low-density non-crystalline InGaZnO<sub>4</sub> (mass density 4.75 g/cm³), O atom (of a hydroxyl; neighbours In at 2.24 Å (which has 6 O), In at 2.25 Å (6 O), In at 2.25 Å (5 O); H at 0.977 Å; 0.98 Å from the defect) at interstitial H (charge +1; as a hydroxyl; nearest metals In at 2.8 Å, In at 2.8 Å, Ga at 2.8 Å, In at 2.9 Å and Ga at 2.9 Å) by r²SCAN with half a core hole (remark: such values missed their lab check; a learned potential made the glass) => shift of the onset of the O K-edge absorption (relative to the same atom without the defect) 2.54 eV, shift of the centroid of the O K-edge absorption (relative to the same atom without the defect) 1.52 eV
amorphous In-Zn oxide (In:Zn = 1:2), O atom (neighbours Zn at 2.03 Å (which has 5 O), In at 2.09 Å (3 O), In at 2.11 Å (5 O), Zn at 2.14 Å (4 O); 2.93 Å from the defect) at an O vacancy (charge 0; the missing O was bonded to 3 In and 1 Zn; nearest metals In at 1.2 Å, Zn at 2.1 Å, In at 2.3 Å, In at 3.1 Å and In at 3.2 Å) by r²SCAN with a full core hole (remark: such values missed their lab check; a learned potential made the glass; the structure isn't a minimum in HSE06) => shift of the onset of the O K-edge absorption (relative to the same atom without the defect) -0.43 eV, shift of the centroid of the O K-edge absorption (relative to the same atom without the defect) 0.12 eV